## CoNiCu3, (11-20) surface slab, roughly 7 Å in thickness, outermost Co sites occupied by Ir
HSE06 results
DOS near EF (about ±0.2 eV): 0.267 states/eV per atom
spin polarization ratio near the Fermi energy: -6.20 %
largest local magnetic moment (spin contribution): 2.252 Bohr magnetons

## GdPd2In in Fm-3m
PBEsol results
DOS near EF (about ±0.2 eV): 0.564 states/eV per atom
average Fermi velocity: 6.103 10⁵ m/s
spin polarization ratio near the Fermi energy: -2.00 %
largest local magnetic moment (spin contribution): 6.997 Bohr magnetons

## (010)-oriented VAu surface in P21/m, 4.1 Å thick
PBEsol results
DOS near EF (about ±0.2 eV): 0.556 states/eV per atom

## BaMgAg, (001) surface slab, thickness: approx. 9 Å, indexing: ordered cell, substitution: Eu for outermost Ba
PBEsol results
remark: doubtful
DOS near EF (about ±0.2 eV): 0.724 states/eV per atom